Calculated properties

* HfS₂ in space group P-3m1 doped to 6.2×10²⁰ cm⁻³ with V on the Hf sublattice (4.17% of sites), bulk layered structure, periodically repeated neutral impurities, r2SCAN+rVV10 lattice of the pure host, spin-orbit coupling not included: r²SCAN on r²SCAN+rVV10 geometries (remark: not checked against measurements) calculated first moment of the lowest majority-spin in-gap impurity band above the VBM 0.12 eV, calculated bottom of the lowest majority-spin dopant-induced band in the gap, with respect to the VBM 0.05 eV, calculated lowest spin-majority gap impurity band, upper edge above the VBM 0.19 eV, filling fraction of the lowest in-gap impurity band in the majority spin channel 50 %, V weight of the lowest majority-spin impurity band in the band gap 70 %, percentage of the lowest majority-spin in-gap impurity band on the neighbors of V 14 %
* β-Ga2O3 (C2/m) with Te on 4.17% of the Ga sites (1.6×10²¹ cm⁻³), periodic array of neutral dopants, site beside 6 O, at the undoped r2SCAN lattice, site symmetry m, no spin-orbit coupling: HSE06 on r²SCAN geometries (remark: not checked against measurements; another form is close in energy, and other methods may prefer it) calculated first moment of the lowest majority-spin in-gap impurity band above the VBM 1.17 eV, calculated bottom of the lowest majority-spin dopant-induced band in the gap, with respect to the VBM 0.90 eV, calculated lowest spin-majority gap impurity band, upper edge above the VBM 1.25 eV, filling fraction of the lowest in-gap impurity band in the majority spin channel 100 %, Te weight of the lowest majority-spin impurity band in the band gap 24 %, percentage of the lowest majority-spin in-gap impurity band on the neighbors of Te 62 %